First-principles data

| Formula | System | Theory | Remark | log₁₀ of the rate coefficient in cm³ molecule⁻¹ s⁻¹ at 100 °C in the high-pressure limit | log₁₀ of the rate coefficient in cm³ molecule⁻¹ s⁻¹ at 200 °C in the high-pressure limit | log₁₀ of the rate coefficient in cm³ molecule⁻¹ s⁻¹ at 300 °C in the high-pressure limit | log₁₀ of the rate coefficient in cm³ molecule⁻¹ s⁻¹ at 400 °C in the high-pressure limit |
|---|---|---|---|---|---|---|---|
| gas-phase reaction HfCpCl3 + cyclo[OSiH2OSiH2OSiH2OSiH2] → Hf(OSiH2OSiH2OSiH2OSiH2(cyclo[CHCHCHCHCH]))Cl3 | second reactant: a molecular model of a siloxane ring of four Si; surface modeled: silica | transition-state theory with Eckart tunneling on PBE0-D3(BJ)//ωB97X-D3(BJ) | not checked against measurements; another of the model's groups binds in the highest saddle, which may lie too low | -41.0 | -36.0 | -32.6 | -30.3 |
| gas-phase reaction Ru(C2H5)Cp(CO)2 + cyclo[OSiH2OSiH2] → Ru(OSiH2OSiH2CH2CH3)Cp(CO)2 | second reactant: a molecular model of a siloxane ring of two Si; surface modeled: silica | transition-state theory with Eckart tunneling on PBE0-D3(BJ)//ωB97X-D3(BJ) | not checked against measurements; part of the path wasn't followed, so the barrier may be higher | -40.9 | -35.5 | -31.9 | -29.4 |
| the gas-phase ligand exchange WF6 + SiH(CH3)3 → WHF5 + SiF(CH3)3 | - | transition-state theory with Eckart tunneling on PW6B95-D3(BJ)//ωB97X-D3(BJ) | not checked against measurements; part of the path wasn't followed, so the barrier may be higher | -24.8 | -22.6 | -21.1 | -20.0 |
| SiF3 + SiH3F abstraction channel of the gas-phase SiF4 + SiH3 reaction | - | transition-state theory with Eckart tunneling on ωB97M-V//ωB97X-D3(BJ) | - | -29.0 | -25.5 | -23.2 | -21.5 |
| gas-phase addition of SiH4 to MoOF4 to form MoH(SiH3O)F4 | - | transition-state theory with Eckart tunneling on r2SCAN-D4//ωB97X-D3(BJ) | not checked against measurements; may be far slower at low pressure | -30.4 | -26.7 | -24.2 | -22.5 |
| the gas-phase insertion SiCl(CH3)3 + SiH2 → CH3SiH2SiCl(CH3)CH3 | - | transition-state theory with Eckart tunneling on r2SCAN-D4//ωB97X-D3(BJ) | the same calculation in ωB97M-V missed its lab check on rates; may be far slower at low pressure | -15.3 | -15.1 | -14.9 | -14.7 |
| gas-phase reaction MoCl5 + Si(OH)(NH2)3 → Mo(OSi(NH2)3)Cl4 + HCl | second reactant: a molecular model of a silanol on nitride; surface modeled: silicon nitride | transition-state theory with Eckart tunneling on r2SCAN-D4//ωB97X-D3(BJ) | not checked against measurements; overstated, as the saddle lies below the reactants | -12.5 | -13.2 | -13.6 | -13.9 |
| gas-phase reaction HfCpCl3 + Si(OOH)(OSiH3)3 → Hf(OOSi(OSiH3)3)Cl3 + CpH | second reactant: a molecular model of a hydroperoxide; surface modeled: silica | transition-state theory with Eckart tunneling on ωB97M-V//ωB97X-D3(BJ) | not checked against measurements; another of the model's groups binds in the highest saddle, which may lie too low; part of the path wasn't followed, so the barrier may be higher | -24.6 | -23.3 | -22.4 | -21.7 |
| MoF6 + AlI3 → MoF5I + AlFI2 (gas-phase ligand exchange) | - | transition-state theory with Eckart tunneling on r2SCAN-D4//ωB97X-D3(BJ) (ωB97X-V for some structures) | not checked against measurements; overstated, as the saddle lies below the reactants | -13.9 | -14.0 | -14.1 | -14.1 |
| gas-phase reaction MoO2Br2 + Si(OH)(CH3)(OSiH3)2 → MoO2(OSi(CH3)(OSiH3)2)Br + HBr | second reactant: a molecular model of a silanol beside a methyl; surface modeled: a low-k organosilicate | transition-state theory with Eckart tunneling on PW6B95-D3(BJ)//ωB97X-D3(BJ) | not checked against measurements | -20.5 | -19.8 | -19.3 | -19.0 |
| gas-phase reaction SiH2Cl2 + H2O2 → SiH2ClOOH + HCl | - | transition-state theory with Eckart tunneling on PW6B95-D3(BJ)//ωB97X-D3(BJ) | the same calculation in ωB97M-V missed its lab check on rates; part of the path wasn't followed, so the barrier may be higher | -23.9 | -21.8 | -20.4 | -19.4 |
| gas-phase reaction HfCpCl3 + SiH3OH → Hf(OSiH3)Cl3 + CpH | second reactant: a molecular model of a lone silanol, in its smallest model; surface modeled: silica | transition-state theory with Eckart tunneling on ωB97M-V//ωB97X-D3(BJ) | not checked against measurements | -24.7 | -22.8 | -21.4 | -20.5 |